diamond cubic silicon (space group No. 227), Al–B complex (Al_Si–B_Si), charge -1, spin 1/2, about C3v symmetry, nucleus: Si with 4 Si at 2.36 to 2.37 Å, 6.11 Å from the atom with the most spin, mean of 3 alike; r2SCAN on HSE06 geometries (remark: probably depends on the cell's size); net spin on the atom (in its Voronoi cell): 0.017 electrons
the reaction Ru(PhEt)(chd)* → Ru(chd)* + PhEt* on Ru(0001) precovered with 0.6 PhEt per nm², 1.59 nm² cell, PhEt: ethylbenzene, chd: 1,3-cyclohexadiene; rev-vdW-DF2 (remark: this method missed its lab check on clean surfaces' barriers; DFT didn't follow the whole path); activation barrier from the adsorbed reactant: 1.04 eV
an intermediate of the gas-phase reaction HfCl4 + SiH3OSiOSiH3 → Hf(SiCl(OSiH3)2)Cl3, singlet, with both the old and the new bonds; second reactant: a molecular model of a twofold Si, which is a silylene; surface modeled: silica; ωB97X-D3(BJ); entropy at 298 K and 1 bar relative to the separated reactants: -194.6 J/(mol K); Hf-O distance (additional bond between the two reactants): 2.21 Å; Hf-O Mayer bond order (additional bond between the two reactants): 0.40; total Hirshfeld charge on the first reactant's atoms: -0.07 e
amorphous InGaZnO4, O atom (bonded to 2 In and 1 Ga; 3.38 Å from the defect) at interstitial H (charge -1; as H on metal; nearest metals In at 1.9 Å, In at 1.9 Å, Ga at 2.8 Å, Ga at 2.8 Å and Zn at 3.2 Å); r2SCAN (remark: not checked against measurements; a learned potential made the glass; usually not the lowest form at this charge; includes a lasting rearrangement of the glass; without the cell's charged background, about 0.2 eV higher per unit of positive charge; with the core hole its sign may differ); initial-state O 1s binding-energy shift (relative to its element's mean in the defect-free film): 0.25 eV; initial-state O 1s binding-energy shift (relative to the same atom without the defect): -0.17 eV
SiH₂N(CH₃)₂* dissociation to N(CH₃)₂* and SiH₂* on the silicon-terminated hexagonal MoSi₂(101̄1) surface; harmonic transition-state theory on RPBE//rev-vdW-DF2 (remark: further bonds break past the saddle); log10 of the backward rate constant in s⁻¹ (300 °C, per site at unit coverages): 7.6
hydrogen interstitial (H_i) in a-In-Ga-Zn-O with In:Ga:Zn = 4:1:1, mean over samples; DD-PBE0 (remark: a learned potential made the glass; not checked against measurements; some of its traps are shallow in r2SCAN, and may ionise in a larger cell); transition level below conduction band (+1/-1, between each charge's most stable site): -0.49 eV
cerium-doped Hf₀.₅Zr₀.₅O₂ in the polar Pca2_1 phase, Ce on 6.25% of cation sites, clamped to the polar phase's (111) plane at -3% biaxial strain, in its own lowest orientation, one quasi-random Hf15Zr15Ce2O64 cell; HSE06 on r2SCAN+rVV10 geometries (remark: not checked against measurements); calculated band gap (counting any defect levels): 4.14 eV
amorphous indium zinc oxide with an atomic In:Zn ratio of 1:3, Zn atom (bonded to 4 O; 2.39 Å from the defect) at interstitial H (charge -1; as a hydroxyl; nearest metals Zn at 2.3 Å, Zn at 2.3 Å, Zn at 2.4 Å, Zn at 2.5 Å and Zn at 2.7 Å); LAK on r2SCAN geometries (remark: such values missed their lab check; a learned potential made the glass; it may ionize in a larger cell; metals trap two of the electrons, and in HSE06 such forms are almost never as stable as charge +1; includes a lasting rearrangement of the glass); quadrupole coupling C_Q of ⁶⁷Zn: 15.2 MHz
monoclinic gallia, F–vacancy complex (F_O–Va_Ga), charge -2, on the Ga site with 4 O at 1.84 to 1.87 Å, the Ga site with 4 O at 1.84 to 1.87 Å, the Ga site with 4 O at 1.84 to 1.87 Å and the O site with 3 Ga at 1.84 to 1.94 Å, atom: Ga with 6 O at 1.92 to 2.04 Å, part of the defect; PBEsol ΔSCF on r2SCAN geometries (remark: such values missed their lab check, which had only other elements); core-level Ga 2p binding-energy shift (relative to the mean over Ga's sites in the perfect crystal): -0.83 eV
H₂O/a-SiO₂ (2.1 OSiMe3 nm⁻², 2.1 OH nm⁻²), coverage 0.69 per nm², intact; HSE06-D3//r2SCAN+rVV10 (remark: not checked against measurements; distant slab atoms move, so it may depend on the cell's size; one small patch, and a learned potential made the glass; the surface is metastable, as it has a lower form); adsorption energy (negative if bound): -0.57 eV
perovskite BaZrO3, (110) film at +2% biaxial strain, space group Ibam, pseudocubic axes a ≤ b, single domain at 0 K and fixed strain; r2SCAN+rVV10 with PBEsol's Born charges and ε∞ (remark: not checked against measurements); permittivity between fields of ±1 MV/cm (normal to the film): 45.0; polarization induced by 1 MV/cm (normal to the film): 3.90 μC/cm²; energy density stored at 1 MV/cm (normal to the film): 1.92 J/cm³
bilayer MoS₂ (0° twist, halfway between AbA BcB and AbA CaC), at +1% biaxial strain, sites lettered from the bottom, anions in capitals; HSE06-D3(BJ) on r2SCAN+rVV10 geometries (remark: not checked against measurements; sensitive to the layer spacing, which this method didn't relax); energy relative to AbA BcB stacking: 25.06 meV per unit cell
gas-phase dissociative ionization e⁻ + Te(SiMe3)F → TeF + SiMe3⁺ + 2 e⁻; B2GP-PLYP-D3(BJ)//ωB97X-D3(BJ) (remark: not checked against measurements); thermochemical threshold energy at 0 K: 9.01 eV
cleavage of the In–O bond by H₂O₂ (O–O bond retained) in water for the In(OH)F(H₂O)-OIn(OH)₂(H₂O) cluster model of In₂O₃, 3 further explicit waters, etchant at 1 mol/L, a path on which the metal first binds the new group; ωB97M-V/SMD//B3LYP-D4 (remark: this method missed its lab check; includes the metal's uptake of water; the metal may hold too few waters; forms with a further bridge, which can be much lower, were left out); electronic energy of the product complex relative to the separated reactants: -91.3 kJ/mol
clean W(110), surface W atom (bonded to H and 10 W, and to Si of the adsorbate; 0.1 Å above the adsorbate-free surface's top heavy atom; one of 6 alike) beside reacted trisilylamine (split into H8NSi3 (on W) and H (on W)), coverage 0.88 per nm²; r2SCAN ΔSCF on r2SCAN+rVV10 geometries (remark: its lab check passed, but had no case like this; other products may be lower); core-level W 4f7/2 binding energy (from the Fermi level, calibrated to one measured line): 31.10 eV; core-level W 4f7/2 binding-energy shift (relative to the substrate's own line): -0.29 eV; initial-state part of the W 4f7/2 shift (relative to the substrate's own line): -0.24 eV; final-state (screening) part of the W 4f7/2 shift (relative to the substrate's own line): -0.05 eV
pristine TiN(100), C atom (bonded to 3 H and N; one of 2 alike) of intact adsorbed HNMe2, coverage 0.86 per nm²; RPBE ΔSCF on r2SCAN+rVV10 geometries (remark: not checked against measurements; the hole is probably overscreened in this small cell); core-level C 1s binding-energy shift (relative to C bonded to 3 H and N in gaseous HNMe2, after adding the adsorbate-free surface's work function): -1.70 eV
Zn and Ti co-doped wurtzite AlN (16.7% and 16.7% of cation sites, respectively), (0001) film at -3% biaxial strain, one quasi-random Al32Zn8Ti8N48 cell; LDA (remark: not checked against measurements); static permittivity perpendicular to c (at fixed strain): 10.07; static permittivity along c (at fixed strain): 11.70
Cl/Mo(110) with 3.6 Cl atoms nm⁻² adsorbed on the originally clean surface, reaction HCl(g) → Cl(surface) + 1/2 H2(g), 0.84 nm² cell; rev-vdW-DF2//r2SCAN+rVV10 (remark: r2SCAN+rVV10 missed its lab check); mean reaction energy (from zero up to this coverage): -2.17 eV
wurtzite GaN (space group P63mc), vacancy of Ga next to interstitial F, charge -2, Cs symmetry, local vibrational mode: the only one, mainly a stretch of N-F; r2SCAN; harmonic wavenumber: 871 cm-1; harmonic wavenumber (¹⁵N in place of ¹⁴N at an N 1.46 Å from the defect's F): 856 cm-1
pair of neutral Li and Re atoms in vacuum, lowest electronic state found; scalar-relativistic r2SCAN; energy of the next electron configuration found above the lowest (0.4 Å apart): 0.99 eV; energy of the next electron configuration found above the lowest (0.45 Å apart): 0.96 eV; energy of the next electron configuration found above the lowest (0.5 Å apart): 0.88 eV; energy of the next electron configuration found above the lowest (0.6 Å apart): 0.85 eV; energy of the next electron configuration found above the lowest (0.7 Å apart): 0.91 eV; energy of the next electron configuration found above the lowest (0.8 Å apart): 0.91 eV
pseudomorphic Os film on TiN(111), with the next N layer fully replaced by O, 3 monolayers; r2SCAN+rVV10 (remark: an idealized termination); work function: 4.97 eV; shortest distance from the first layer to substrate O: 2.07 Å; Bader charge per atom of the first layer: 0.20 e; magnitude of the top layer's Hirshfeld spin moment per atom: 0.00 μB; top layer's d-band centre relative to the Fermi level: -1.50 eV
hydroxylated (1̄11) surface of monoclinic HfO₂ with 2.3 terminal OH/nm² and 2.3 bridging OH/nm², band of the symmetric C-H stretch of CH3 bonded to Si (3 modes per cell) at the reacting site after the step O-H* + SiMe3(NMe2) → O-SiMe3* + HNMe2, 1.3 nm² cell; PBEsol (remark: not checked against measurements; the product may have lower forms); infrared intensity (per cell, field normal to the surface): 1.2 km/mol
amorphous InGaZnO_x (In/Ga/Zn molar ratio 1/1/4), In atom (bonded to 5 O at 2.06 to 2.38 Å), defect-free, quenched sample 1; HSE06 on r2SCAN geometries (remark: such values missed their lab check, which had only other elements; a learned potential made the glass); quadrupole coupling C_Q of ¹¹⁵In: 162 MHz
polar orthorhombic (Pca21) Hf₀.₅Zr₀.₅O₂ with Sc on 6.25% of the cation sites and compensating vacancies on 1.56% of the O sites, (001) film at -3% biaxial strain, one quasi-random Hf15Zr15Sc2O63 cell; r2SCAN+rVV10 (remark: not checked against measurements); lattice constant a: 5.084 Å; lattice constant b: 4.889 Å; lattice constant c: 5.179 Å
bare Pt(111), reaction Mo(MeCp)(CO)2(NO) → C8H6MoNO3* + H* (by C-H scission; Mo(MeCp)(CO)2(NO) = dicarbonyl(methylcyclopentadienyl)(nitrosyl)molybdenum), 1.07 nm² cell; optB88-vdW//r2SCAN+rVV10 (remark: not checked against measurements; its electronic state is in doubt); reaction energy (from the separated reactants to the adsorbed products): -2.36 eV
1T-HfS2 (space group P-3m1), interstitial Ta; r2SCAN+rVV10 with HSE06 band edges (remark: a lower state may be missing; spin-orbit coupling matters here, and is left out; less sure for a partly filled d or f shell; may be too deep; only probably shallow); transition level above valence band (+1/0): 1.84 eV; transition level below conduction band (+1/0): 0.02 eV
Si(NH₂)₃-NHSi(OH)₃ in an aqueous medium, before any attack on the bond shown by the dash; B3LYP-D4/C-PCM; Si-N distance (bond to the leaving group): 1.739 Å
amorphous In-Zn oxide (In:Zn = 1:2), hydroxyl's O at interstitial H (charge +1); HSE06 ΔSCF on r2SCAN geometries (remark: a learned potential made the glass; without the cell's charged background, about 0.2 eV higher per unit of positive charge; some sites aren't minima in HSE06; some sites include a lasting rearrangement of the glass); core-level O 1s binding-energy shift (relative to its element's mean in the defect-free film, mean over 8 sites): 1.73 eV; core-level O 1s binding-energy shift (relative to its element's mean in the defect-free film, lowest of 8 sites): 1.22 eV; core-level O 1s binding-energy shift (relative to its element's mean in the defect-free film, highest of 8 sites): 2.42 eV
amorphous InGaZnO_x (In/Ga/Zn molar ratio 2/1/2), In atom (bonded to 6 O; to 5 O without the defect; 3.87 Å from the defect) at interstitial H (charge -1; as H on metal; nearest metals Zn at 1.6 Å, In at 2.1 Å, Zn at 2.5 Å, Ga at 2.5 Å and Zn at 3.2 Å); HSE06 on r2SCAN geometries (remark: such values missed their lab check, which had only other elements; a learned potential made the glass; usually not the lowest form at this charge; includes a lasting rearrangement of the glass); quadrupole coupling C_Q of ¹¹⁵In: 171 MHz
wurtzite AlN co-doped with Zn on 4.17% of cation sites and O on 4.17% of anion sites, stress-free, one quasi-random Al46Zn2N46O2 cell, single domain; PBEsol (remark: not checked against measurements); elastic constant C11: 365 GPa; elastic constant C12: 133 GPa; elastic constant C13: 106 GPa; elastic constant C33: 348 GPa; elastic constant C44: 106 GPa
amorphous In-Ga-Zn oxide (In:Ga:Zn = 1:1:2), O atom (bonded to 1 Ga and 3 Zn; 2.86 Å from the defect) at an O vacancy (charge 0; the missing O was bonded to 2 In and 2 Zn; nearest metals Zn at 1.7 Å, In at 2.2 Å, In at 2.6 Å, Zn at 3.0 Å and Ga at 3.1 Å); r2SCAN (remark: such values missed their lab check; a learned potential made the glass); quadrupole coupling C_Q of ¹⁷O: 2.42 MHz; field-gradient asymmetry η: 0.76
Ni (space group Fm-3m), Ru on Ni's site; PBEsol (remark: the same calculation in RPBE missed its lab check); isotropic principal value of the elastic dipole (positive if it expands the crystal): 5.7 eV